Computed values

## MoRu (P4/mmm, No. 123)
PBEsol results
ρ: 11.40 g/cm^3
mean nearest-neighbor separation: 2.719 Å
unit cell dimension a: 2.744 Å
lattice parameter c: 3.808 Å
mean bond length between the Mo site and its 14 nearest neighbours: 2.882 Å